Compound; Space group; System; experiment; Functional; Remark; Formation energy [eV/atom]
ReTe2; P-3m1; -; -; DFT (LDA); doubtful: it includes the strain energy of another functional's geometry; 0.4
Hf3Se4Te2; P3m1; -; -; rVV10; -; -1.1
CoFe5Se6; P-3m1; -; -; DFT (PBEsol); doubtful: it includes the strain energy of another functional's geometry; -0.1
TiSnPb2O6; Imm2; -; -; rSCAN; doubtful: it includes the strain energy of another functional's geometry; -2.1
Zn3Hg2CdTe6; Cm; -; -; PBE+D3; -; -0.3
Hg6SSe5; P3m1; -; -; DFT (PBEsol); -; -0.2
Sn2CoPdSb4; C2/m; -; -; DFT (PBE); -; -0.2
HfSn3O8; P2; -; -; DFT (PBE); doubtful: it includes the strain energy of another functional's geometry; -2.1
GaAlP2; P-4m2; P-4m2 ordering, 22% unlike pairs; -; DFT (PBE); -; -0.5
Sn4Cd2S3Se3; P2/m; -; -; DFT (PBE); doubtful: it includes the strain energy of another functional's geometry; -0.4
GaInAs2; P3m1; -; -; DFT (PBE); -; -0.3
Ru3CN2; Amm2; -; -; AM05; doubtful: it includes the strain energy of another functional's geometry; 0.7
Si5C3Ge2; R3m; -; -; PET-OMAD-S (machine-learned potential); -; 0.2
Si7C6Ge; Imm2; -; -; DFT (LDA); doubtful: it includes the strain energy of another functional's geometry; 0.0
NiCoW4; R-3m; -; -; DFT (PBEsol); -; 0.8
rock-salt HgSe; Fm-3m; -; HgSe (α, F-43m): formation enthalpy = -58 kJ/mol (298 K, average of high-temperature measurements, third law vapour pressure); DFT (PBEsol); -; -0.1